Computed values

hybrid DFT (HSE06) run on BN [F-43m], O on N's site next to Si on B's site, charge +1, spin 1/2, about Cs symmetry, nucleus: Si with 1 O at 1.66 Å and 3 N at 1.69 to 1.75 Å, part of the defect, 2.54 Å from the atom with the most spin (remark: this charge is never the stable one; the isotropic part lacks core polarization) finished: ²⁹Si A-tensor principal component of least magnitude = -100 MHz, middle principal silicon-29 HFC value by magnitude = -101 MHz, ²⁹Si principal hyperfine coupling constant of largest magnitude = -158 MHz
hybrid DFT (HSE06) run on sinoite (Si2N2O), pair made of a phosphorus atom occupying a silicon lattice site and a phosphorus atom occupying a silicon lattice site, charge -1, spin 1/2, about C1 symmetry, nucleus: Si with 1 O at 1.62 Å and 3 N at 1.71 to 1.74 Å, 2.63 Å from the atom with the most spin (remark: this charge is never the stable one; the isotropic part lacks core polarization) finished: ²⁹Si A-tensor principal component of least magnitude = -7.65 MHz, middle principal silicon-29 HFC value by magnitude = -9.22 MHz, ²⁹Si principal hyperfine coupling constant of largest magnitude = -12.1 MHz
hybrid DFT (HSE06) run on 4H-SiC, rhodium interstitial defect, 4H polytype, charge 0, spin 1/2, about C1 symmetry, nucleus: Si with 3 C at 1.84 to 1.99 Å and 1 Rh at 2.14 Å, 2.66 Å from the atom with the most spin (remark: the isotropic part lacks core polarization) finished: ²⁹Si A-tensor principal component of least magnitude = -14.9 MHz, middle principal silicon-29 HFC value by magnitude = -18.6 MHz, ²⁹Si principal hyperfine coupling constant of largest magnitude = -31.7 MHz
hybrid DFT (HSE06) run on β-Si3N4, niobium atom occupying a silicon lattice site, charge -1, spin 1, about Cs symmetry, nucleus: Si with 4 N at 1.67 to 1.78 Å, 2.84 Å from the atom with the most spin (remark: the isotropic part lacks core polarization) finished: ²⁹Si A-tensor principal component of least magnitude = -16.6 MHz, middle principal silicon-29 HFC value by magnitude = -17.4 MHz, ²⁹Si principal hyperfine coupling constant of largest magnitude = -18.3 MHz
hybrid DFT (HSE06) run on Si-I, pair made of a substitutional indium atom and a substitutional gold atom, charge +1, spin 1/2, about Cs symmetry, nucleus: Si with 3 Si at 2.34 to 2.35 Å and 1 Au at 2.40 Å, with the most spin (remark: the isotropic part lacks core polarization) finished: ²⁹Si A-tensor principal component of least magnitude = -26.4 MHz, middle principal silicon-29 HFC value by magnitude = -27.0 MHz, ²⁹Si principal hyperfine coupling constant of largest magnitude = -110 MHz